First-principles data

Task: estimate the r2SCAN+rVV10 result for the band of the Hf-O stretch of OH bonded to Hf (mixed with the bend of OH bonded to Hf; the 2nd highest in wavenumber of 3 such; one mode per cell) at the reacting site before the step Hf-O-H* + SiH(NMe2)3 → Hf-O-SiH(NMe2)2* + HNMe2 (earlier: HfCl4 binds at O-H and loses Cl as HCl, then H2O replaces the grafted group's Cl with OH, releasing HCl (three times)) on α-cristobalite SiO2(101) with a single-silanol density of 4.9 nm⁻² (1.6 nm² cell) (remark: such values missed their lab check in r2SCAN+rVV10; less sure, as it couples to atoms that were held).
Answer: harmonic vibrational wavenumber ν̃ 616 cm^-1